Q: What does DLPNO-CCSD(T)/CBS//B3LYP-D4 plus ωB97M-V/SMD solvation give for the reaction of SiF3-SiH3 with H2O2/HCl in water (Si-Si bond oxidation, silicon cluster model) (microsolvated by 3 additional waters, 1 M etchant with its components preassociated, oxidation via a stepwise route) (remark: this method missed its lab check; in ωB97M-V/SMD it lies below a neighboring minimum, so is no barrier from that side)?
A: The Gibbs free energy difference ΔG at 25 °C of transition state 1 (Si-O formation accompanied by H transfer) with respect to the sum of the isolated reactants is 52.7 kJ mol⁻¹.

Task: estimate the LC-ωPBE-D3(BJ)/SMD//B3LYP-D4 result for the water-phase oxidation of Si-Si in the silicon model cluster SiH(SiH3)F-SiH3 by peroxyacetic acid with HF (microsolvated by 3 additional waters, 1 M etchant with its components preassociated, oxidation via a stepwise route) (remark: this method missed its lab check; in ωB97M-V/SMD it lies below a neighboring minimum, so is no barrier from that side).
Answer: Gibbs free energy difference ΔG at 25 °C of transition state 1 (Si-O formation accompanied by H transfer) with respect to the sum of the isolated reactants 36.1 kJ mol⁻¹

Q: What does ωB97M-V/C-PCM//B3LYP-D4 give for the aqueous cleavage of the Si-N bond of SiF3-NHSi(CH3)3 (a cluster model of SiCN) by acid hydrolysis with H3O⁺ (3 further explicit waters, etchant at 1 mol/L, associative path) (remark: this method missed its lab check; in ωB97M-V/SMD it lies below a neighboring minimum, so is no barrier from that side; probably too high, as the hydronium must stay beside the bond)?
A: The G_rel of the 1st TS (forming Si–O bond, 25 °C, zero at separated reactants) is 57.8 kJ mol⁻¹ and the G_rel of the 2nd TS (H transfer, 25 °C, reference: reactants at infinite separation) is 60.5 kJ mol⁻¹.

Task: estimate the ωB97M-V/SMD//B3LYP-D4 result for the aqueous oxidation of the Si-Ge bond of Si(OH)3-GeH3 (a cluster model of SiGe) by H2O2 with HF (3 further explicit waters, etchant at 1 mol/L, its parts already together, multistep oxidation) (remark: this method missed its lab check; in ωB97M-V/SMD it lies below a neighboring minimum, so is no barrier from that side).
Answer: Gibbs free energy difference ΔG at 25 °C of transition state 1 (Si-O formation accompanied by H transfer) with respect to the sum of the isolated reactants 67.7 kJ mol⁻¹

Task: estimate the ωB97M-V/SMD//B3LYP-D4 result for the aqueous cleavage of the Sn-O bond of Sn(CH3)(OH)2-OSn(OH)2CH3 (a cluster model of a tin-oxo resist) by HF2⁻ (3 further explicit waters, etchant at 1 mol/L, a path on which the metal first binds the new group) (remark: this method missed its lab check; in ωB97M-V/SMD it lies below a neighboring minimum, so is no barrier from that side; includes the metal's uptake of water; the metal may hold too few waters; forms with a further bridge, which can be much lower, were left out).
Answer: Gibbs free energy difference ΔG at 25 °C of transition state 1 (Sn-F formation accompanied by H transfer) with respect to the sum of the isolated reactants -4.4 kJ mol⁻¹

Task: estimate the ωB97M-V/SMD//B3LYP-D4 result for the wet-etch step in which aqueous OH⁻ breaks the Ga-As bond of the GaAs cluster model Ga(OH)2(H2O)-AsH2 (no extra explicit H2O, [etchant] = 1 M, hydrolytic pathway) (remark: this method missed its lab check; includes the metal's uptake of water; the metal may hold too few waters; with so few waters the separated reactants lie too high, so the etchant seems too reactive).
Answer: G_rel of the first TS (Ga-O forming, Ga-As breaking) at 25 °C, referenced to the free reactants 1.8 kJ mol⁻¹

Task: estimate the LC-ωPBE-D3(BJ)/SMD//B3LYP-D4 result for aqueous hydrolysis of the silicon–nitrogen bond by H2O in silicon nitride modeled as the SiF3-NHSi(NH2)3 cluster (+3 explicit H2O, pure H2O, associative) (remark: this method missed its lab check; the vibrations don't confirm a saddle).
Answer: G_rel of the 1st TS (forming Si–O bond, 25 °C, zero at separated reactants) 22.3 kJ mol⁻¹

Task: estimate the ωB97M-V/SMD//B3LYP-D4 result for the aqueous cleavage of the Ge-O bond of Ge(OH)3-OSiH3 (a cluster model of SiGe's oxide) by water (6 further explicit waters, in pure water, associative path) (remark: this method missed its lab check; in ωB97M-V/SMD it lies below a neighboring minimum, so is no barrier from that side).
Answer: G_rel of the 1st TS (forming Ge–O bond, 25 °C, zero at separated reactants) 23.3 kJ mol⁻¹ and G_rel of the 2nd TS (H transfer, 25 °C, reference: reactants at infinite separation) 32.0 kJ mol⁻¹